DFT results

MACE-MPA-0 (machine-learned potential) predicts that Ba2VS4 (I4/mmm, tetragonal) has an elastic stiffness constant C44 of 24.46 GPa, a ν_H of 0.308, a polycrystalline longitudinal sound velocity of 4.621 km s⁻¹, a polycrystalline shear wave velocity of 2.433 km s⁻¹ and a Debye temperature (elastic) of 277.4 K. MACE-MPA-0 (machine-learned potential) predicts that TaMoN2 (P-3m1) has an elastic stiffness constant C44 of 141.9 GPa, a ν_H of 0.314, a polycrystalline longitudinal sound velocity of 7.017 km s⁻¹, a polycrystalline shear wave velocity of 3.657 km s⁻¹ and a Debye temperature (elastic) of 555.9 K. PET-OMat-S (machine-learned potential) predicts that Au4In3Sn3 (P3m1) has an elastic stiffness constant C44 of 18.99 GPa and a ν_H of 0.366. PET-OMat-S (machine-learned potential) gives Ca2Au2PSb (P3m1, trigonal) an elastic stiffness constant C44 of 22.17 GPa, a ν_H of 0.298, a polycrystalline longitudinal sound velocity of 3.466 km s⁻¹, a polycrystalline shear wave velocity of 1.860 km s⁻¹ and a Debye temperature (elastic) of 215.4 K. EAM (force field) predicts that CoNi2Cu (I4/mmm, tetragonal) has an elastic stiffness constant C44 of 112.3 GPa, a ν_H of 0.304, a polycrystalline longitudinal sound velocity of 5.491 km s⁻¹, a polycrystalline shear wave velocity of 2.912 km s⁻¹ and a Debye temperature (elastic) of 433.5 K. SevenNet-0 (machine-learned potential) gives FePt4Pd4 (I4/mmm, tetragonal) an elastic stiffness constant C44 of 71.16 GPa, a ν_H of 0.377, a polycrystalline longitudinal sound velocity of 3.831 km s⁻¹, a polycrystalline shear wave velocity of 1.702 km s⁻¹ and a Debye temperature (elastic) of 231.1 K. MACE-MPA-0 (machine-learned potential) predicts that Fe2AgAl3 (P4/mmm, tetragonal) has an elastic stiffness constant C44 of 79.27 GPa, a ν_H of 0.297, a polycrystalline longitudinal sound velocity of 5.839 km s⁻¹, a polycrystalline shear wave velocity of 3.135 km s⁻¹ and a Debye temperature (elastic) of 442.4 K. DFT-r2SCAN predicts that Mn6CN2 (P-31m, trigonal) (remark: doubtful) has an elastic stiffness constant C44 of 111.8 GPa, a ν_H of 0.255, a polycrystalline longitudinal sound velocity of 6.810 km s⁻¹, a polycrystalline shear wave velocity of 3.905 km s⁻¹ and a Debye temperature (elastic) of 598.0 K. SevenNet-0 (machine-learned potential) predicts that LaPt4Ga6 (P-6m2) has an elastic stiffness constant C44 of 24.32 GPa, a ν_H of 0.426, a polycrystalline longitudinal sound velocity of 3.556 km s⁻¹, a polycrystalline shear wave velocity of 1.280 km s⁻¹ and a Debye temperature (elastic) of 165.7 K. PET-OMAD-S (machine-learned potential) gives LaRh6Sn4 (P-6m2, hexagonal) an elastic stiffness constant C44 of 64.05 GPa and a ν_H of 0.365. DFT-PBEsol gives ilmenite CdSnO3 an elastic stiffness constant C44 of 31.44 GPa, a ν_H of 0.358, a polycrystalline longitudinal sound velocity of 5.377 km s⁻¹, a polycrystalline shear wave velocity of 2.530 km s⁻¹ and a Debye temperature (elastic) of 360.0 K. As measured, CdSnO3 (perovskite structure, Pnma) has a longitudinal speed of sound of 6.33 km/s (polycrystal) and a transverse speed of sound of 3.38 km/s (polycrystal). PET-MAD-S 1.6 (machine-learned potential) predicts that TiTa2Ru4Al (P4/mmm, tetragonal) has an elastic stiffness constant C44 of 90.08 GPa, a ν_H of 0.271, a polycrystalline longitudinal sound velocity of 5.179 km s⁻¹, a polycrystalline shear wave velocity of 2.903 km s⁻¹ and a Debye temperature (elastic) of 390.3 K. PET-OMAD-S (machine-learned potential) predicts that InAlNSb (P3m1, trigonal) has an elastic stiffness constant C44 of 14.43 GPa, a ν_H of 0.391, a polycrystalline longitudinal sound velocity of 4.062 km s⁻¹, a polycrystalline shear wave velocity of 1.719 km s⁻¹ and a Debye temperature (elastic) of 208.4 K. PET-OMAD-S (machine-learned potential) predicts that YAgIn5 (P4/mmm) has an elastic stiffness constant C44 of 15.36 GPa and a ν_H of 0.376. SevenNet-l3i5 (machine-learned potential) gives SrAu2Ag2 (I4/mmm, tetragonal) an elastic stiffness constant C44 of 20.82 GPa, a ν_H of 0.384, a polycrystalline longitudinal sound velocity of 3.020 km s⁻¹, a polycrystalline shear wave velocity of 1.311 km s⁻¹ and a Debye temperature (elastic) of 154.2 K. AM05 gives Zn2PBr (I-42d, tetragonal) an elastic stiffness constant C44 of 23.95 GPa, a ν_H of 0.329, a polycrystalline longitudinal sound velocity of 4.052 km s⁻¹, a polycrystalline shear wave velocity of 2.045 km s⁻¹ and a Debye temperature (elastic) of 238.1 K. DFT-PBEsol predicts that Cd3Hg2SeTe4 (R3m, rhombohedral) has an elastic stiffness constant C44 of 12.12 GPa, a ν_H of 0.353, a polycrystalline longitudinal sound velocity of 3.042 km s⁻¹, a polycrystalline shear wave velocity of 1.450 km s⁻¹ and a Debye temperature (elastic) of 151.2 K. PET-MAD-S 1.6 (machine-learned potential) predicts that Hf4C3N (P4/mmm, tetragonal) has an elastic stiffness constant C44 of 151.5 GPa, a ν_H of 0.191, a polycrystalline longitudinal sound velocity of 5.925 km s⁻¹, a polycrystalline shear wave velocity of 3.661 km s⁻¹ and a Debye temperature (elastic) of 521.1 K. DFT-PBEsol gives Mg2OS (I-42d) an elastic stiffness constant C44 of 50.80 GPa, a ν_H of 0.360, a polycrystalline longitudinal sound velocity of 6.869 km s⁻¹, a polycrystalline shear wave velocity of 3.212 km s⁻¹ and a Debye temperature (elastic) of 424.8 K. PET-MAD-S 1.6 (machine-learned potential) predicts that Sc3TiIr4 (P4/mmm, tetragonal) has an elastic stiffness constant C44 of 80.36 GPa, a ν_H of 0.330, a polycrystalline longitudinal sound velocity of 4.554 km s⁻¹, a polycrystalline shear wave velocity of 2.293 km s⁻¹ and a Debye temperature (elastic) of 302.1 K. MACE-MPA-0 (machine-learned potential) predicts that V5Mo4Rh (P4/mmm, tetragonal) has an elastic stiffness constant C44 of 44.67 GPa, a ν_H of 0.379, a polycrystalline longitudinal sound velocity of 6.381 km s⁻¹, a polycrystalline shear wave velocity of 2.821 km s⁻¹ and a Debye temperature (elastic) of 389.2 K. MACE-MPA-0 (machine-learned potential) gives MnNi4Si2Ge4 (I-42m, tetragonal) an elastic stiffness constant C44 of 47.84 GPa, a Γ-point frequency of the computational cell's topmost phonon branch of 403.0 1/cm, a ΔH_mix relative to MnNi4Ge6 (I-42m) and MnNi4Si6 (I-42m) of -6.766 meV atom⁻¹, a ν_H of 0.337, a polycrystalline longitudinal sound velocity of 5.387 km s⁻¹ and a polycrystalline shear wave velocity of 2.670 km s⁻¹. PET-OMat-S (machine-learned potential) predicts that TaNiGa (P-6m2, hexagonal) has an elastic stiffness constant C44 of 80.35 GPa, a ν_H of 0.291, a polycrystalline longitudinal sound velocity of 4.939 km s⁻¹, a polycrystalline shear wave velocity of 2.680 km s⁻¹ and a Debye temperature (elastic) of 366.0 K. MACE-MPA-0+D3(BJ) (machine-learned potential) gives Mg2TeCl2 (C2/m, monoclinic) an elastic stiffness constant C44 of 15.77 GPa, a ν_H of 0.223, a polycrystalline longitudinal sound velocity of 3.765 km s⁻¹, a polycrystalline shear wave velocity of 2.249 km s⁻¹ and a Debye temperature (elastic) of 257.6 K. PET-MAD-S 1.6 (machine-learned potential) predicts that TiNbCAs (P-6m2, hexagonal) has an elastic stiffness constant C44 of 154.0 GPa, a ν_H of 0.231, a polycrystalline longitudinal sound velocity of 7.010 km s⁻¹, a polycrystalline shear wave velocity of 4.148 km s⁻¹ and a Debye temperature (elastic) of 570.6 K. MACE-MPA-0 (machine-learned potential) gives SrLa2Sn2 (P4/mbm, tetragonal) an elastic stiffness constant C44 of 15.47 GPa, a ν_H of 0.287, a polycrystalline longitudinal sound velocity of 3.239 km s⁻¹, a polycrystalline shear wave velocity of 1.769 km s⁻¹ and a Debye temperature (elastic) of 180.4 K. PET-OMat-S (machine-learned potential) predicts that Sr3Bi2 (R-3, rhombohedral) has an elastic stiffness constant C44 of 15.15 GPa and a ν_H of 0.248. PET-OMAD-S (machine-learned potential) predicts that Ga4AlP4As (I-4m2, tetragonal) has an elastic stiffness constant C44 of 56.61 GPa, a ν_H of 0.261, a Vickers hardness (empirical model) of 6.535 GPa, a polycrystalline longitudinal sound velocity of 5.743 km s⁻¹, a polycrystalline shear wave velocity of 3.267 km s⁻¹ and a Debye temperature (elastic) of 394.0 K. PET-OMat-S+D3(BJ) (machine-learned potential) gives tetragonal zircon BiVO4 an elastic stiffness constant C44 of 33.09 GPa, a ν_H of 0.366, a polycrystalline longitudinal sound velocity of 5.256 km s⁻¹, a polycrystalline shear wave velocity of 2.417 km s⁻¹ and a Debye temperature (elastic) of 331.9 K. MACE-MPA-0 (machine-learned potential) gives CaRuNiSi2 (I-4m2, tetragonal) an elastic stiffness constant C44 of 61.00 GPa, a ν_H of 0.278, a polycrystalline longitudinal sound velocity of 5.930 km s⁻¹, a polycrystalline shear wave velocity of 3.288 km s⁻¹ and a Debye temperature (elastic) of 430.2 K. PET-OMat-S (machine-learned potential) gives Cs2YbBr4 (I4/mmm, tetragonal) an elastic stiffness constant C44 of 2.80 GPa, a Γ-point frequency of the computational cell's topmost phonon branch of 166.9 1/cm, a ν_H of 0.369, a polycrystalline longitudinal sound velocity of 2.054 km s⁻¹, a polycrystalline shear wave velocity of 0.936 km s⁻¹ and a Debye temperature (elastic) of 91.07 K. MACE-MPA-0 (machine-learned potential) gives Sc4InGeC2 (P-6m2, hexagonal) an elastic stiffness constant C44 of 40.42 GPa, a ν_H of 0.249, a polycrystalline longitudinal sound velocity of 5.727 km s⁻¹, a polycrystalline shear wave velocity of 3.312 km s⁻¹ and a Debye temperature (elastic) of 419.9 K.